Computed values

[transition-state theory on optB88-vdW//r2SCAN+rVV10] surface-hydroxylated (1̄11)-oriented monoclinic HfO₂ carrying 2.3 terminally bound and 2.3 bridged OH per nm², Mo(CO)6 adsorbed, 1.31 nm² surface unit cell (remark: not checked against measurements): activation energy of non-dissociative desorption at 250 °C (Arrhenius) = 0.76 eV, log10[k_des,mol (s⁻¹)] at 150 °C = 8.4, log10[k_des,mol (s⁻¹)] at 250 °C = 10.2, log10[k_des,mol (s⁻¹)] at 350 °C = 11.4, log10[k_des,mol (s⁻¹)] at 450 °C = 12.2